DFT results

When the etch step (*Si)2(*SiH)Si• + IF5(g) → (*Si)2(*SiH)SiF + IF4(g) (the dangling bond taking F from IF5) on Si(100)(2×1) with two H atoms per dimer (one on each Si) (A_cell = 1.18 nm²) is calculated with HSE06-D3(BJ)//r2SCAN+rVV10 with a ωB97M-V cluster correction (remark: not checked against measurements; other bonds change too), the reaction energy from separated reactants to separated products is -1.86 eV, the energy of the adsorbed products relative to the separated reactants is -3.59 eV and the E_des of the gaseous product is 1.72 eV.
When the step from cyclo[CCHCH(O)CHCH]* and O* (initial state) to cyclo[CCCHCH(O)CH]* and OH* (final state) on the Rh(100) facet is calculated with rev-vdW-DF2 (remark: not checked against measurements), the ΔrE for separately adsorbed species is 0.09 eV.
We ran rev-vdW-DF2 on dissociation of adsorbed C₂H₄ into 2 adsorbed CH₂ on the Al/Ru-terminated RuAl(110) surface (remark: not checked against measurements) and found that its ΔrE for separately adsorbed species is 0.30 eV.
When the reaction Si-N + HCl → Si-Cl + H-N of one molecule with one Si-N bond in glassy Hf₂Si₂O₅N₂ (averaged over 3 representative bonds) is calculated with r2SCAN+rVV10 (remark: this method missed its lab check on reaction energies; a learned potential made the glass; the search is unsure in glasses with a metal; many such bonds gave no path; at some sites the attacked bond doesn't fully break), the reaction energy relative to the gas-phase molecule and the pristine glass (negative = exothermic) is 0.75 eV.
When the ligand transfer F* + Ga(CH3)3 → CH3* + GaF(CH3)2, which hands CH3 to a top Al atom (originally bonded to 4 F and 2 O) on AlOF in the amorphous phase (1.39 nm² slab cell) is calculated with RPBE//r2SCAN+rVV10 (remark: not checked against measurements; one site of one small amorphous model; the ligand ends on another atom; the starting site has a lower form), the energy of the separated products relative to the most strongly bound state found is 1.62 eV.
When the surface reaction HCOOH(ads) → HCO(ads) + OH(ads) on PF₃-covered Ir(111) (2.9 PF₃ per nm²) (slab cell with a surface area of 1.03 nm²) is calculated with r2SCAN+rVV10//rev-vdW-DF2 (remark: not checked against measurements), the ΔrE for separately adsorbed species is 0.00 eV.
We ran r2SCAN+rVV10//rev-vdW-DF2 on N₂H₄(ads) → 2 NH₂(ads) on Mo(110) with 5.3 preadsorbed Cl atoms per nm² (surface cell area 1.12 nm²) (remark: not checked against measurements) and found that its ΔrE for separately adsorbed species is -2.42 eV.
When the dissociation of adsorbed Ni(CO)₂ into adsorbed Ni(CO) and CO on the Al-terminated Ni₂Al₃(101̄1) surface is calculated with RPBE//rev-vdW-DF2 (remark: this method puts whole depositions too far uphill), the ΔrE for separately adsorbed species is 0.59 eV.
When the reaction Al(CH₃)₃I* + Cu* → Al(CH₃)₂I* + Cu(CH₃)* on Al/Cu-terminated θ-CuAl₂(101) is calculated with r2SCAN+rVV10//rev-vdW-DF2 (remark: this method puts whole depositions too far uphill; an adsorbate has partly split), the ΔrE for separately adsorbed species is -0.50 eV.
When the reaction Co(tmeda)Cl2* + H* → Co(tmeda)Cl* + HCl* on Co/Si-terminated CoSi2(110) (tmeda: tetramethylethylenediamine) is calculated with optB88-vdW//rev-vdW-DF2 (remark: this method puts whole depositions too far uphill), the ΔrE for separately adsorbed species is 0.46 eV.
When the reaction Al(N(CH3)2)2Cl* → Al(N(CH3)2)2* + Cl* on Al-terminated NiAl(100) is calculated with RPBE//rev-vdW-DF2 (remark: this method puts whole depositions too far uphill), the ΔrE for separately adsorbed species is 0.11 eV.
When the etch step (*Ge)GeBr3 + HBr(g) → *GeH + GeBr4(g) (HBr breaking the last Ge-Ge back bond; once the site has reacted with 2 HBr) on Ge(100)(2×1) with two Br atoms per dimer (one on each Ge) (A_cell = 1.28 nm²) is calculated with r2SCAN+rVV10 (remark: not checked against measurements; includes the strain of a crowded layer; may include the relief of strain in an etched pit), the reaction energy from separated reactants to separated products is -1.01 eV, the energy of the adsorbed products relative to the separated reactants is -1.45 eV and the E_des of the gaseous product is 0.43 eV.
When the reaction ZnEt* → Zn* + Et* (further dissociation; following ZnEt2 → ZnEt* + Et*; the grafted Zn is bonded to one O of the surface) on clean wurtzite ZnO(101̄0) surface (in-plane supercell area 1.34 nm²) is calculated with RPBE//r2SCAN+rVV10 (remark: not checked against measurements), the ΔrE is 1.78 eV and the reaction energy for forming the product at the most favourable site found is 1.36 eV.
We ran HSE06-D3(BJ)//r2SCAN+rVV10 on the etch step *OH + *OH → *O + H2O(g) (H2O forming from OH and a neighbouring OH; once the site has reacted with 2 HBr) on bare hexagonal La₂O₃(0001) (A_cell = 1.20 nm²) (remark: not checked against measurements; the initial surface may have a lower form; the product is barely a minimum) and found that its reaction energy to the adsorbed products, before desorption is 1.11 eV.
When Hf(NH)I₃* dissociation into HfI₃* and NH* on the Hf/N-terminated HfN(100) surface is calculated with RPBE//rev-vdW-DF2 (remark: this method puts whole depositions too far uphill), the ΔrE for separately adsorbed species is 1.93 eV.
When the dissociation of adsorbed SiFCH₃ into adsorbed SiCH₃ and F on Ni/Si-terminated NiSi(010) (b < a < c setting) is calculated with optB88-vdW//rev-vdW-DF2 (remark: not checked against measurements), the ΔrE for separately adsorbed species is -0.31 eV.
We ran RPBE//rev-vdW-DF2 on the reaction CH3CH2I* → CH2CH2I* + H* on Ru(0001) precovered with 4.9 I per nm² (1.02 nm² cell) (remark: not checked against measurements; an adsorbed state may be short-lived) and found that its ΔrE for separately adsorbed species is 1.12 eV.
We ran HSE06-D3(BJ)//r2SCAN+rVV10 on the reaction O-H* + WF6 → O-WF5* + HF (first ligand exchange) on hydroxylated β-Ga₂O₃(010) with 5.8 terminal and 5.8 bridging OH/nm² (in-plane supercell area 1.37 nm²) (remark: not checked against measurements) and found that its reaction energy from separated reactants to separated products is -0.66 eV, its reaction energy at the most stable site found, from separated reactants to separated products is -1.05 eV, its reaction energy ΔE, separated reactants → adsorbed products (before desorption) is -1.15 eV and its ΔE_des of the gaseous product is 0.49 eV.
We ran rev-vdW-DF2//r2SCAN+rVV10 on the etch step (*Si)GeCl3 + *Ge-Cl → *Si + *Ge + GeCl4(g) (GeCl4 leaving, with a neighbour's Cl; once the site has reacted with 2 Cl2) on dimerized Si₀.₅Ge₀.₅(100)-(2×1) with all dimer atoms singly capped by chlorine (at the Ge that starts bonded to Cl at 2.18, Cl at 2.18, Cl at 2.19, Cl at 2.78 and Si at 2.53 Å, whose 2.53 Å bond breaks, 1.22 nm² cell) (remark: r2SCAN+rVV10 missed its lab check on desorption; includes the strain of a crowded layer; may include the relief of strain in an etched pit; one random arrangement of the alloy) and found that its reaction energy ΔE with the products at infinite separation is -0.64 eV and its E_des of the gaseous product is 0.26 eV.
We ran rev-vdW-DF2 on SiH₂Cl₂* decomposition to SiHCl₂* + H* over Co/Si-terminated CoSi(100) with 13.7 atoms/nm² of predeposited silicon (slab cell with a surface area of 1.17 nm²) (remark: not checked against measurements) and found that its ΔrE for separately adsorbed species is -0.98 eV.
We ran RPBE//r2SCAN+rVV10 on the reaction O-H* + O-Zr(OH)3* → (O)2Zr(OH)2* + H2O (condensation; following O-H* + ZrCl4 → O-ZrCl3* + HCl and then O-ZrCl3* + H2O → O-ZrCl2(OH)* + HCl and then O-ZrCl2(OH)* + H2O → O-ZrCl(OH)2* + HCl and then O-ZrCl(OH)2* + H2O → O-Zr(OH)3* + HCl; the grafted Zr is bonded to one O and two OH of the surface) on hydroxylated α-Al₂O₃(0001), with 15.3 bridging OH per nm² (A_cell = 1.37 nm²) (remark: not checked against measurements) and found that its reaction energy ΔE with the products at infinite separation is 0.81 eV, its ΔEr (to separated products, best site found) is 0.68 eV, its reaction energy to the adsorbed products, before desorption is 0.34 eV and its energy required to desorb the gaseous product is 0.47 eV.
We ran rev-vdW-DF2//r2SCAN+rVV10 on the reaction N-Zr(NH2)(NMe2)2* + NH3 → N-Zr(NH2)2(NMe2)* + HNMe2 (co-reactant's ligand exchange; following N-H* + Zr(NMe2)4 → N-Zr(NMe2)3* + HNMe2 and then N-Zr(NMe2)3* + NH3 → N-Zr(NH2)(NMe2)2* + HNMe2; the grafted Zr is bonded to one NH and one NH2 of the surface) on (0001) face of β-Si₃N₄ bearing 6.0 NH₂ and 6.0 NH per 100 Å² (A_cell = 1.50 nm²) (remark: not checked against measurements) and found that its reaction energy from separated reactants to separated products is 0.38 eV, its reaction energy from separated reactants to separated products at the most favorable site found is 0.23 eV, its ΔE (separated reactants → adsorbed products, before desorption) is -0.39 eV and its energy required to desorb the gaseous product is 0.76 eV.
We ran r2SCAN+rVV10 on the reaction Ge-O + CH3OH → Ge-OCH3 + H-O of one molecule with one Ge-O bond in amorphous GeO2 (at one 1.75 Å bond picked for a low transition state, with the attacked Ge bonded to 4 O, and the leaving O to 2 Ge at an angle of 113° to the bond) (remark: this method missed its lab check on reaction energies; a learned potential made the glass; the attacked bond doesn't fully break) and found that its reaction energy relative to the gas-phase molecule and the pristine glass (negative = exothermic) is -0.68 eV.
When the etch step *InF + *O + HF(g) + HF(g) → *InF-F + *O-H + HF(g) (HF splitting its H-F bond over InF and O, with a second HF as the proton's relay) on fluorinated bixbyite In2O3(111), with 3.4 bridging F per nm² (at a site with one In that starts bonded to O at 2.15, O at 2.16, O at 2.20, O at 2.25, O at 2.27 and F at 2.28 Å, 1.78 nm² cell) is calculated with RPBE//r2SCAN+rVV10 (remark: not checked against measurements), the reaction energy from separated reactants to separated products is -0.47 eV.